Computed values

Crystal  System  Functional  Remark  log₁₀ of the Arrhenius prefactor for the surface reaction starting from the adsorbed state, in s⁻¹, at 250 °C  log10 of the first-order rate constant for reaction of the adsorbed species, in s⁻¹, at 250 °C
amorphous SiO2 with 4.1 OH per nm²  reaction O-H* + Ru(tmm)(CO)3 → O-Ru(CO)3(tmm·H)* (Ru(tmm)(CO)3 = tricarbonyl(trimethylenemethane)ruthenium) at a full inhibitor layer of butylphosphonic acid (bound by BuPO3H2 + OH* → PC4H10O3* + H2O; 3.4 per nm²), 1.45 nm² cell, gas at 10 Pa  transition-state theory on r2SCAN+rVV10  not checked against measurements; a structure isn't fully relaxed; from a constrained structure, not a true saddle; one patch of a glass that a learned potential made; the slab has a lower form; with estimated vibrations  11.9  -21.8
a-Al2O3 with an OH site density of 7.2 sites/nm²  reaction [C2H2N3]* + Mo(CO)6 → [C2H2N3]Mo(CO)5* + CO at a full inhibitor layer of 1,2,4-triazole (bound by triazole + OH* → C2H2N3* + H2O; 2.7 per nm²), less one molecule per cell,, supercell area 1.11 nm², p_gas = 10 Pa  transition-state theory on r2SCAN+rVV10  not checked against measurements; an unconfirmed saddle; one patch of a glass that a learned potential made; the slab has a lower form; with estimated vibrations  12.9  -0.3
clean NiAl (110) facet  reaction MoO2Cl2 → MoOCl2* + O*, supercell area 0.92 nm², p_gas = 10 Pa  transition-state theory on r2SCAN+rVV10  this method missed its lab check on sticking probabilities; a structure isn't fully relaxed; other bonds change too; with estimated vibrations  13.0  7.2
clean Mo(110)  reaction [C4H7O]* + Mo(PhEt)2 → [C4H7O]Mo(PhEt)* + PhEt (Mo(PhEt)2 = bis(ethylbenzene)molybdenum) at a full inhibitor layer of butanal (bound by butanal → C4H7O* + ½ H2; 5.9 per nm²), less one molecule per cell,, supercell area 1.54 nm², p_gas = 10 Pa  transition-state theory on r2SCAN+rVV10  not checked against measurements; from a constrained structure, not a true saddle; the true top may be higher; with estimated vibrations  12.5  -16.7